Mg2SnO4 [Pbam]; r2SCAN shifted to the HSE06 gap; direct-transition absorption onset at α = 1 × 10⁴ cm⁻¹: 5.05 eV; computed E_onset − Eg: 0.36 eV; direct-transition absorption onset at α = 10 × 10⁴ cm⁻¹: 5.68 eV; direct absorption coefficient at 589 nm: 0.00 per μm; ideal solar conversion efficiency of a 0.5 micron thick PV cell without phonon-assisted absorption: 0.0 %
V3TeCl7 [P3m1]; HSE06; computed lowest direct bandgap: 2.24 eV; computed band gap with SOC: 2.14 eV
Ti-Ta-Nb-Mo compound Ti4Ta2Nb2Mo [P-1]; r²SCAN; EFG Vzz (Ta): 3.17 ×10²¹ V/m²; Ta quadrupolar asymmetry parameter ηQ: 0.99; absolute value of eQV_zz/h at the tantalum nucleus: 243 MHz; maximum tantalum nuclear quadrupole resonance (NQR) frequency: 46.5 MHz; EFG Vzz (Nb): -3.03 ×10²¹ V/m²; Nb quadrupolar asymmetry parameter ηQ: 0.24
PuSbO5 [C2/c]; r2SCAN+U; number of electrons in occupied 5p states per Sb atom: 1.0; barycentre of the filled part of the Sb 5p band referenced to the valence band edge Ev: -4.82 eV; number of electrons in occupied 2p states per O atom: 4.8; barycentre of the filled part of the O 2p band referenced to the valence band edge Ev: -2.49 eV